non-crystalline InGaZnO₄, Ga atom (neighbours O at 1.84, 1.88, 2.01 and 2.02 Å; H at 1.67 Å; nearest metal Zn at 3.11 Å; 1.67 Å from the defect) at an O vacancy holding one H (charge -1; as H on metal; the missing O was bonded to 1 In, 1 Ga and 2 Zn; nearest metals Ga at 1.7 Å, Zn at 2.0 Å, Zn at 2.4 Å, In at 3.1 Å and Ga at 3.2 Å) / r2SCAN ΔSCF (remark: not checked against measurements; a learned potential made the glass; it may ionize in a larger cell; metals trap two of the electrons, and in HSE06 such forms are almost never as stable as charge +1; without the cell's charged background, about 0.2 eV higher per unit of positive charge) / ΔBE(Ga 2p) relative to the Ga mean in the defect-free film -0.49 eV